{"formula": "ordered Ta₀.₃₇₅Nb₀.₆₂₅N", "sg": "P3m1", "xc": "LDA", "calculated energy gap [eV]": 0.00}
{"formula": "Hf₃Pd₂Sn₃", "sg": "P6̄2m", "xc": "rev-vdW-DF2", "calculated energy gap [eV]": 0.00}
{"formula": "PtGe6S2Se5", "sg": "C2/m", "xc": "HSE06", "calculated energy gap [eV]": 0.21}
{"formula": "Li2Ge4O9", "sg": "Pca21", "xc": "vdW-DF-cx", "calculated energy gap [eV]": 3.13}
{"formula": "r-Al₂Ti", "xc": "LDA", "calculated energy gap [eV]": 0.00}
{"formula": "W2VSnS8", "sg": "Imm2", "case": "-0.75% biaxial strain in the (010) plane", "xc": "HSE06+D3(BJ)", "calculated energy gap [eV]": 0.00}
{"formula": "Ni₄Os", "sg": "Immm", "xc": "PBEsol+DMFT", "calculated energy gap [eV]": 0.00}
{"formula": "Al₅Bi₃Ga₂P₄", "sg": "R3m", "xc": "HSE06", "calculated energy gap [eV]": 0.00}
{"formula": "CO2", "sg": "Fm-3m", "xc": "LDA", "calculated energy gap [eV]": 0.00}
{"formula": "Bi₃SbSeTe₅", "sg": "Pm", "case": "biaxially strained by +1% in the (001) plane", "xc": "GLLB-SC", "calculated energy gap [eV]": 0.47}
{"formula": "As₄Ba₂In₂Sr", "sg": "C2/m", "case": "+2.4% biaxial strain parallel to (001), zero out-of-plane strain", "xc": "HSE06", "calculated energy gap [eV]": 0.66}
{"formula": "IrRu₅TaTi", "sg": "Pmm2", "xc": "PBEsol", "calculated energy gap [eV]": 0.00}